First-principles data

* diamond-cubic Ge, divacancy (V_Ge–V_Ge), at the measured lattice, charge -3, spin 1/2, about C1 symmetry, nucleus: Ge with 4 Ge at 2.45 to 2.52 Å, 2.52 Å from the atom with the most spin: DD-PBE0 on HSE06 geometries (remark: probably depends on the cell's size; sensitive to the k-mesh; rough, as it's sensitive to the k-mesh; the isotropic part lacks core polarization) isotropic ⁷³Ge hyperfine constant -14.1 MHz, ⁷³Ge dipolar hyperfine constant T (A∥ = a_iso + 2T) -1.64 MHz
* zinc-blende Si₀.₅Ge₀.₅, B-vacancy pair (B_Si–V_Si), an ordered alloy, charge 0, spin 1/2, about Cs symmetry, nucleus: Ge with 3 Si at 2.40 to 2.41 Å, with the most spin: PBEsol on HSE06 geometries (remark: the isotropic part lacks core polarization) isotropic ⁷³Ge hyperfine constant -127 MHz, ⁷³Ge dipolar hyperfine constant T (A∥ = a_iso + 2T) -12.6 MHz
* tetragonal GeO₂, substitutional N on the O site (N_O), charge +2, spin 1/2, about C1 symmetry, nucleus: Ge with 6 O at 1.81 to 1.98 Å, 2.72 Å from the atom with the most spin: DD-PBE0 on HSE06 geometries (remark: this charge is never the stable one; the isotropic part lacks core polarization) isotropic ⁷³Ge hyperfine constant -11.8 MHz, ⁷³Ge dipolar hyperfine constant T (A∥ = a_iso + 2T) -1.02 MHz
* wurtzite GaN, Ge-vacancy pair (Ge_Ga–V_Ga), charge -1, spin 1/2, about Cs symmetry, nucleus: Ge with 4 N at 1.79 to 1.91 Å, part of the defect, 5.12 Å from the atom with the most spin: HSE06 hybrid DFT (remark: the isotropic part lacks core polarization) isotropic ⁷³Ge hyperfine constant 0.13 MHz, ⁷³Ge dipolar hyperfine constant T (A∥ = a_iso + 2T) -0.03 MHz
* quartz (SiO₂) in P3₂21, Ge-N pair (Ge_Si–N_O), charge 0, spin 1/2, about C1 symmetry, nucleus: Ge with 3 O at 1.73 Å and 1 N at 1.80 Å, part of the defect, 1.8 Å from the atom with the most spin: HSE06 hybrid DFT (remark: the isotropic part lacks core polarization) isotropic ⁷³Ge hyperfine constant 22.6 MHz, ⁷³Ge dipolar hyperfine constant T (A∥ = a_iso + 2T) -0.65 MHz
* 4H-SiC in P63mc, Ge on Si's site next to interstitial H, 4H polytype, charge 0, spin 1/2, on the quasi-cubic site of Si, about Cs symmetry, nucleus: Ge with 4 C at 1.95 to 1.96 Å, part of the defect, 2.5 Å from the atom with the most spin: HSE06 hybrid DFT (remark: this charge is never the stable one; the isotropic part lacks core polarization) isotropic ⁷³Ge hyperfine constant -6.06 MHz, ⁷³Ge dipolar hyperfine constant T (A∥ = a_iso + 2T) -0.41 MHz